First-principles data

formula; space group; case; theory; spread in the absorption edge across light polarizations [eV]; absorption coefficient at 589 nm [per μm]; theoretical maximum solar cell efficiency for a film 500 nm thick [%]; high-frequency dielectric constant ε_∞ in the independent-particle approximation; constringence
Bi2Te4O11; C2/c; gap: HSE06, wavelength: 589, thickness: 500; r²SCAN with independent particles and HSE06's gap; 0.08; 0.00; 0.0; 4.66; 21.1